monoclinic CaSnTe₂ [Pm, No. 6] was studied in r²SCAN+rVV10, where its computed band gap Eg equals 0.4 eV.

tetragonal HfIr₆InB [P4/nmm, No. 129] was studied in r²SCAN, where its computed band gap Eg equals 0.0 eV.

MnGeP2 [I-42d] was studied in r²SCAN, where its computed band gap Eg equals 1.1 eV.

monoclinic HfSnO₄ [P2/c, No. 13] was studied in DD-RSH-CAM with spin-orbit coupling, where its computed band gap Eg equals 6.4 eV.

trigonal MgZn₂N₂ [P3̄m1, No. 164] was studied in G0W0 with spin-orbit coupling, where its computed band gap Eg equals 1.5 eV.

RbGeF3 [Pna21] was studied in HSE, where its computed band gap Eg equals 5.7 eV.

Within HSE, trigonal Ba₈Bi₃C₆H₆Te₃I₄F₁₅ [P3, No. 143] is found to have a computed band gap Eg of 0.0 eV.

orthorhombic SrPb₂SeS₂ [Immm, No. 71] was studied in HSE, where its computed band gap Eg equals 2.0 eV.

tetragonal tellurium(IV) oxide [P4̄2₁m, No. 113] was studied in HSE, where its computed band gap Eg equals 4.2 eV. As measured, TeO2 (amorphous) has an optical gap of 3.79 eV (UV optical absorption).

trigonal gallium orthovanadate [P3₁21, No. 152] was studied in HSE, where its computed band gap Eg equals 5.1 eV.

tetragonal Rb₂MgSnTe₄ [I4̄2m, No. 121] was studied in r²SCAN+rVV10, where its computed band gap Eg equals 1.3 eV.

Within HSE, triclinic K₃Pb₅ThF₁₇ [P1, No. 1] is found to have a computed band gap Eg of 5.4 eV.

trigonal GdSiBO₅ [P3₁, No. 144] was studied in HSE, where its computed band gap Eg equals 7.1 eV.

TlGaO2 [R32] was studied in r²SCAN+rVV10, where its computed band gap Eg equals 2.8 eV.

orthorhombic Ca₂Ga₂O₅ [Ima2, No. 46] was studied in HSE, where its computed band gap Eg equals 4.0 eV.

Within r²SCANh, monoclinic YBeTaO₅ [C2/c, No. 15] is found to have a computed band gap Eg of 5.2 eV.